Q: What does HSE06-D3(BJ)//r2SCAN+rVV10 give for the ligand transfer F* + Hacac → acac* + HF, which hands acac to a top Ga atom (originally bonded to 3 F and 2 O) on fluorinated β-Ga2O3(010), θ(F) = 11.6 nm⁻² (cell area 1.37 nm²) (remark: r2SCAN+rVV10 missed its lab check on barriers; a lower path may exist; the saddle may be that of another motion; the surface is metastable, as it has a lower form)?
A: The intrinsic activation energy (relative to the adsorbed reactant) is 0.90 eV, the energy of the TS referenced to the separated reactants is -0.98 eV, the barrier for the reverse step, starting from the adsorbed products is 0.42 eV and the overall barrier including desorption (largest rise from any state to a later one) is 1.01 eV.

Task: estimate the r2SCAN+rVV10 result for the etch step (*CH2)(*O)2SiF + H(g) → (*O)2SiHF + *CH2• (H• breaking the Si-C back bond, from the Si side; CH2 in place of one of the site's O neighbours) on α-cristobalite SiO2(101) with 4.9 single Si-OH groups per nm² (cell area 1.63 nm²) (remark: this method missed its lab check on barriers; semilocal DFT tends to lower or remove radicals' barriers).
Answer: intrinsic activation energy (relative to the adsorbed reactant) 0.78 eV, energy of the TS referenced to the separated reactants 0.71 eV, activation barrier in the reverse direction 0.41 eV and maximum energy climb along the reaction path, from any state to a later one 0.78 eV

Q: What does HSE06 on r2SCAN geometries give for an O atom (bonded to 1 Ga and 2 Zn at 1.79 to 1.95 Å) in a-Ga-Zn-O (cation ratio Ga:Zn = 1:1) (pristine, quenched model 2) (remark: such values missed their lab check; a learned potential made the glass; the sign means little, as η is near 1)?
A: The ¹⁷O C_Q is -4.87 MHz.

Q: What does r2SCAN meta-GGA give for dissolved Al in zirconium (space group P6_3/mmc) (remark: this method missed its lab check on differences between solutes)?
A: The activation energy for vacancy-mediated diffusion at equilibrium, referenced to the most stable site is 3.43 eV.